* Co2Os [C2/c]: optB88-vdW density of states within about 0.4 eV of the Fermi level 1.216 states/eV per atom
* MoN [P63/mmc]: DFT (PBE) density of states within about 0.4 eV of the Fermi level 0.401 states/eV per atom
* CuAl [P-1, #2], Pb$_{\mathrm{Al}}$ (next to 5 Al and 6 Cu), 1 in every 15 substituted: DFT (PBE) density of states within about 0.4 eV of the Fermi level 0.229 states/eV per atom
* In$_{5}$Ta$_{2}$Hf$_{4}$ [C2/c, #15]: DFT (r2SCAN) density of states within about 0.4 eV of the Fermi level 0.759 states/eV per atom
* CSi$_{2}$ [P-3m1, #164], As$_{\mathrm{C}}$, 1 in every 8 substituted: SCAN density of states within about 0.4 eV of the Fermi level 0.202 states/eV per atom
* ZnNi$_{4}$Zr [F-43m, #216]: DFT (PBEsol) density of states within about 0.4 eV of the Fermi level 0.685 states/eV per atom
* WTaSe$_{2}$Te$_{2}$ [P3m1, #156], N$_{\mathrm{Se}}$ (next to 3 W), +2% equibiaxial strain parallel to (0001), N doping level 25%: DFT (LDA) density of states within about 0.4 eV of the Fermi level 0.461 states/eV per atom
* (010) orthorhombic PtSi surface, 7.3-Å-thick slab: DFT (LDA) density of states within about 0.4 eV of the Fermi level 0.406 states/eV per atom
* MoZrS$_{4}$ [R3m, #160]: rev-vdW-DF2 (remark: doubtful) density of states within about 0.4 eV of the Fermi level 0.186 states/eV per atom
* WSiC2 [R3m], neutral C vacancy (3-fold site), 28-atom cell: DFT (LDA) density of states within about 0.4 eV of the Fermi level 0.328 states/eV per atom
* diamond-cubic Ge [Fd-3m, #227]: DFT (PBEsol) density of states within about 0.4 eV of the Fermi level 0.047 states/eV per atom, shear modulus (Hill average) 47.33 GPa, Young's modulus (Hill average) 115.3 GPa, elastic constant C11 115.0 GPa, elastic constant C12 44.83 GPa, elastic constant C44 57.84 GPa [experiment: shear modulus 53 GPa, Young's modulus 131.1 GPa (298 K), C11 129.2 GPa (single crystal, 293 K, ultrasonic), C12 48.3 GPa (diamond, 300 K), C44 68 GPa (cubic)]
* AlFe$_{4}$GeO$_{8}$ [F-43m, #216]: DFT (PBE) density of states within about 0.4 eV of the Fermi level 0.412 states/eV per atom, spin polarisation near the Fermi level -99.33 %, largest spin moment on one atom 3.839 μB